First-principles data

## monoclinic HfO2 (P21/c)
GGA-PBEsol results
remark: doubtful: it includes the strain energy of another functional's geometry
formation energy from the elements: -3.62 eV/atom
experimental value: formation enthalpy -1145 kJ/mol (monoclinic)

## ZnGeO3 (Ibam)
MACE-MPA-0 (machine-learned potential) results
formation energy from the elements: -1.70 eV/atom